aqueous cleavage of the In-O bond of In(OH)2(H2O)-OGa(OH)2(H2O) (a cluster model of an oxide of In, Ga, Zn or Sn, such as IGZO or ITO) by oxalic acid, 3 additional explicit waters, etchant concentration 1 mol/L, via initial coordination of the entering group to the metal by ωB97M-V/C-PCM//B3LYP-D4 (remark: this method missed its lab check; the metal has fewer neighbors than in many solids, so may react far more easily than its film; the metal may hold too few waters; ωB97M-V's barriers on metals are below measured ones; forms with a further bridge, which can be much lower, were left out) → per-bond log10 TST rate (rate in s⁻¹) for 1 M etchant at T = 25 °C -1.8
Si-Si bond oxidation by H2O2 with F⁻ ions in aqueous solution, Si(SiH3)2F-SiH3 cluster model of silicon, 3 more explicit waters, c(etchant) = 1 mol/L, etchant preassembled, oxidation in multiple steps by LC-ωPBE-D3(BJ)/SMD//B3LYP-D4 (remark: this method missed its lab check; the change with temperature is unreliable) → log₁₀(k_TST/s⁻¹) per bond (80 °C, [preassociated etchant] = 1 M) 1.7
aqueous reaction of HF with the In-silicate model cluster [In(OH)3-OSi(OH)3]⁻ to break the In-O bond, 3 additional explicit waters, etchant concentration 1 mol/L, via initial coordination of the entering group to the metal by r2SCAN-D4/SMD//B3LYP-D4 (remark: this method missed its lab check; the change with temperature is unreliable; the metal has fewer neighbors than in many solids, so may react far more easily than its film; the metal may hold too few waters; ωB97M-V's barriers on metals are below measured ones; forms with a further bridge, which can be much lower, were left out) → per-bond log10 TST rate (rate in s⁻¹) for 1 M etchant at T = 80 °C 9.6
the aqueous cleavage of the Zr-O bond of Zr(OH)2F-OZr(OH)3 (a cluster model of ZrO2) by H2O2 (keeping its O-O bond), 3 further explicit waters, etchant at 1 mol/L, a path on which the metal first binds the new group by ωB97M-V/C-PCM//B3LYP-D4 (remark: this method missed its lab check; the change with temperature is unreliable; the metal has fewer neighbors than in many solids, so may react far more easily than its film; the metal may hold too few waters; ωB97M-V's barriers on metals are below measured ones; forms with a further bridge, which can be much lower, were left out) → per-bond log10 TST rate (rate in s⁻¹) for 1 M etchant at T = 80 °C 3.5
Si-O scission in Si(C6H5)(OH)2-OSiH3 by H3O⁺-mediated hydrolysis in water, modelling a low-k film or a silane-derived monolayer, 3 added explicit waters, c(etchant) = 1 mol/L, along the associative path by ωB97M-V/C-PCM//B3LYP-D4 (remark: this method missed its lab check; the change with temperature is unreliable; probably too high, as the hydronium must stay beside the bond) → per-bond log10 TST rate (rate in s⁻¹) for 1 M etchant at T = 80 °C -1.0, per-bond log10 TST rate (rate in s⁻¹) for 1 M etchant at T = 160 °C -0.3
the aqueous cleavage of the Si-H bond of Si(SiH3)2(OH)-H (a cluster model of silicon) by OH⁻ with N(CH3)4⁺, 3 further explicit waters, etchant at 1 mol/L, its parts already together, associative path by r2SCAN-D4/SMD//B3LYP-D4 (remark: this method missed its lab check; the change with temperature is unreliable; rough, as its top isn't a saddle) → log₁₀(k_TST/s⁻¹) per bond (80 °C, [preassociated etchant] = 1 M) 3.7
Zn-O bond-breaking reaction between HCl and Zn(OH)(H2O)2-OZn(OH)(H2O)2 in water (model cluster for oxides of In, Ga, Zn or Sn, including IGZO and ITO), with 3 extra waters treated explicitly, 1 mol L⁻¹ preassembled etchant, metal first coordinates the incoming group by LC-ωPBE-D3(BJ)/SMD//B3LYP-D4 (remark: this method missed its lab check; the change with temperature is unreliable; the metal has fewer neighbors than in many solids, so may react far more easily than its film; the metal may hold too few waters; ωB97M-V's barriers on metals are below measured ones; forms with a further bridge, which can be much lower, were left out) → log₁₀(k_TST/s⁻¹) per bond (80 °C, [preassociated etchant] = 1 M) 6.3
aqueous oxidation of the Si-H bond of SiH2(CH3)-H (a cluster model of hydrogen-rich SiC or SiCO) by H2O2, microsolvated by 3 additional waters, 1 mol/L etchant, concerted oxidation by DLPNO-CCSD(T)/CBS//B3LYP-D4 plus ωB97M-V/SMD solvation (remark: this method missed its lab check; the change with temperature is unreliable) → per-bond log10 TST rate (rate in s⁻¹) for 1 M etchant at T = 80 °C -10.2